Calculated properties

r2SCAN on r2SCAN+rVV10 geometries predicts that 2H-MoSe2 (space group P63/mmc) doped with 2.0×10²¹ cm⁻³ nitrogen occupying 6.25% of the selenium sites (layered bulk crystal, periodic neutral dopants, pristine r2SCAN+rVV10 cell, no SOC) (remark: not checked against measurements; its carriers are neither clearly free nor bound) has an energy of the conduction valley at 0.25 of the way from K to H relative to the band edge (undoped host) of 0.179 eV, a change on doping in the energy of the conduction valley at 0.25 of the way from K to H relative to the band edge of -0.304 eV and a depth of the valence valley at K below the valence band edge (undoped host) of 0.322 eV.